[r2SCAN+rVV10] one Cr atom on free-standing pristine monolayer h-BN, at 4% biaxial tension, where it lands (remark: this method missed its lab check): distance from the sheet's mid-plane = 2.50 Å
[rev-vdW-DF2] CH2CNHCH(a) → CH2CNHC(a) + H(a) on the Rh(111) facet (remark: this method missed its lab check): activation barrier from the adsorbed reactant = 0.77 eV
[a collision-limit estimate on ωB97M(2)//PBE0-D3(BJ)] the gas-phase reaction PtCl2(cod) → PtCl(cod) + Cl, cod: 1,5-cyclooctadiene (remark: not checked against measurements): log10 of an upper bound on the high-pressure rate constant in s⁻¹ (200 °C) = -22.1, log10 of an upper bound on the high-pressure rate constant in s⁻¹ (300 °C) = -15.1, log10 of an upper bound on the high-pressure rate constant in s⁻¹ (400 °C) = -10.2
[B2GP-PLYP-D3(BJ)//ωB97X-D3(BJ)] gas-phase ion-pair formation e⁻ + Mo(tBu)F5 → Mo(tBu)F4⁺ (as loosely held pieces) + F⁻ + e⁻ (remark: not checked against measurements): thermochemical threshold energy at 0 K = 8.09 eV
[r²SCAN] Si at the Ir Σ3 (112)[1-10] symmetric tilt GB (fcc), most stable site, one solute atom per 0.72 nm²: shortest Si-Ir distance from the solute = 2.54 Å, Bader charge of the Si solute = 1.06 e, Voronoi volume of the Si solute = 13.8 Å³
[r2SCAN+rVV10] yttrium-doped wurtzite AlN (8.33% of cation sites), (0001) film at -2% biaxial strain, one quasi-random Al44Y4N48 cell (remark: this method missed its lab check): electromechanical coupling kt² = 5.1 %
[ωB97M-V/SMD//B3LYP-D4] first transition state (TS1) for OH⁻ attack on Si(OH)2F-OSi(OH)3 (a cluster representing SiO2) leading to Si–O bond rupture in water, 3 further explicit waters, etchant at 1 mol/L, associative path; at this point: Si-O forms and H transfer: Si-O Wiberg bond order (bond to the leaving group) = 0.68, intrinsic atomic orbital charge on the central Si = 1.92 e, intrinsic atomic orbital charge on the leaving O = -1.04 e, Si-O Wiberg bond order (forming bond) = 0.39
[transition-state theory on rev-vdW-DF2//r2SCAN+rVV10] adsorbate-free Si(001)-(2×1), reaction Si3H8(g) → Si2H5* + SiH3* (dissociative adsorption; the two halves go to facing atoms of two dimer rows) at whichever two nearby dimer atoms give the lowest path (bare Si and bare Si), 2.36 nm² cell (remark: r2SCAN+rVV10 missed its lab check on barriers; a lower path may exist; a state with two lone dangling bonds may have a lower, spin-polarized form; its electronic state is in doubt): log10 of the rate constant of crossing the barrier in s⁻¹ (from the adsorbed state, 800 °C) = 7.6, log10 of the rate constant of crossing the barrier in s⁻¹ (from the adsorbed state, 1000 °C) = 8.5